Computed values

r²SCAN+rVV10 gives V(Ga)[0] (next to 2 Co and 3 Ga) in LaCoGa₆ (space group P4/mmm) (supercell of 32 atoms) a near-Fermi-level density of states (DOS, window half-width ≈ 0.4 eV) of 0.445 states/eV per atom.

DFT-HSE06 gives Ti(Ta) (next to 12 Co, 1 Ta and 3 W) in Ta₃WCo₈ (space group P3m1) (1/9 substitution) a near-Fermi-level density of states (DOS, window half-width ≈ 0.4 eV) of 0.691 states/eV per atom.

DFT-HSE06 gives MgPtPdAg (space group Pmmm) a near-Fermi-level density of states (DOS, window half-width ≈ 0.4 eV) of 0.273 states/eV per atom.

DFT-HSE06 gives Ag(Nb) in WC-type niobium mononitride (1/27 substitution) (remark: doubtful: the average over energy may be far from the value at the Fermi level itself, and can even change the other way) a near-Fermi-level density of states (DOS, window half-width ≈ 0.4 eV) of 0.070 states/eV per atom.

DFT-PBEsol gives Co substituting for Pd in MnFe3PdNi (space group Pm) (1 in 6) (remark: doubtful) a near-Fermi-level density of states (DOS, window half-width ≈ 0.4 eV) of 1.056 states/eV per atom and a near-EF spin polarization of -7.84 %.

DFT-HSE06 gives Si substituting for As in HfRhAs (space group Pnma) (1 in 8) a near-Fermi-level density of states (DOS, window half-width ≈ 0.4 eV) of 0.251 states/eV per atom.

DFT-r2SCAN gives S(C) (next to 3 Hf and 3 Zr) in Hf₄Zr₃C₂N₅ (space group Cm) (1/6 substitution) a near-Fermi-level density of states (DOS, window half-width ≈ 0.4 eV) of 0.284 states/eV per atom.

mBEEF predicts that Sn(Al) (15-fold site) in Ir₂Al₈Ge (space group C2/m) (6.25% Sn-doped) has a near-Fermi-level density of states (DOS, window half-width ≈ 0.4 eV) of 0.220 states/eV per atom.

DFT-PBEsol gives a neutral H interstitial in GdAgCu4 (space group F-43m) (24-atom cell) a near-Fermi-level density of states (DOS, window half-width ≈ 0.4 eV) of 0.459 states/eV per atom, a near-EF spin polarization of -9.67 % and a net magnetic moment of the simulation cell (spin only) of 28.66 μ_B.

DFT-PBEsol gives AuSnSb (space group P3m1) a near-Fermi-level density of states (DOS, window half-width ≈ 0.4 eV) of 0.462 states/eV per atom.

DFT-HSE06 gives Ir(Co) (next to 6 Ge and 3 Hf) in HfCoGe (space group P-62c) (1/12 substitution) a near-Fermi-level density of states (DOS, window half-width ≈ 0.4 eV) of 0.289 states/eV per atom.

DFT-HSE06 predicts that Hf(Ti) (next to 2 As, 3 Ga and 10 Ti) in Ti₁₀Ga₃As₃ (space group P-62m) (1/20 substitution) has a near-Fermi-level density of states (DOS, window half-width ≈ 0.4 eV) of 0.438 states/eV per atom.

DFT-HSE06 gives Au(Ni)[0] in Ni₄AuGa₃ (space group P4/mmm) (supercell of 32 atoms) a near-Fermi-level density of states (DOS, window half-width ≈ 0.4 eV) of 0.348 states/eV per atom.

HISS gives Pd₂Au₅Zn (space group Pbam) a near-Fermi-level density of states (DOS, window half-width ≈ 0.4 eV) of 0.203 states/eV per atom.

HSE12 gives Cl(Se) (4-fold site) in Ti₃Se₄ (space group P6₃/m) (1/16 substitution) a near-Fermi-level density of states (DOS, window half-width ≈ 0.4 eV) of 0.304 states/eV per atom.

DFT-PBEsol predicts that Mg₂Pd₃Sn₃ (space group P6₃/mcm) has a near-Fermi-level density of states (DOS, window half-width ≈ 0.4 eV) of 0.334 states/eV per atom.